Calculated properties

When ScBC (space group P63/mmc, #194) is calculated with DFT-r2SCAN, the net magnetic moment μ is 0.00 μB per atom. We ran DFT-r2SCAN on Lu2IrPd (space group Pmc21) and found that its net magnetic moment μ is 0.00 μB per atom. When La3TlN (space group Pm-3m, #221) is calculated with DFT-r2SCAN, the net magnetic moment μ is 0.00 μB per atom. We ran DFT-r2SCAN on LaPdAs2 (space group P4/nmm, #129) and found that its net magnetic moment μ is 0.00 μB per atom. When CsScCl3 (space group P63/mmc, #194) is calculated with DFT-PBEsol, the net magnetic moment μ is 0.00 μB per atom. We ran DFT-r2SCAN on NaInO (space group Cmcm, #63) and found that its net magnetic moment μ is 0.00 μB per atom. When MgBeF4 (space group Cmcm, #63) is calculated with r²SCAN+rVV10, the net magnetic moment μ is 0.00 μB per atom. When Cd4BeS5 (space group I-4, #82) is calculated with DFT-HSE06, the net magnetic moment μ is 0.00 μB per atom. When NaSc(SO4)2 (space group P3, #143) is calculated with r²SCAN+rVV10, the net magnetic moment μ is 0.00 μB per atom. When KCdBS3 (space group P1, #1) is calculated with DFT-r2SCAN, the net magnetic moment μ is 0.00 μB per atom. When KLuF4 (space group Pmma, #51) is calculated with DFT-r2SCAN, the net magnetic moment μ is 0.00 μB per atom. When CsBaH3 (space group P4/mbm) is calculated with r²SCAN+rVV10, the net magnetic moment μ is 0.00 μB per atom.